| Formula | System | Theory | Remark | Segregation energy from substitutional solution in bulk iridium (negative when the solute is bound) [eV] |
|---|---|---|---|---|
| W at the Σ9 symmetric tilt grain boundary with [11̄0] tilt axis and (114) habit plane in fcc Ir | solute on the Ir site 1.8 Å away from the interface plane, boundary area of 1.25 nm² per solute atom | DFT-r2SCAN | this method missed its lab check | 0.00 |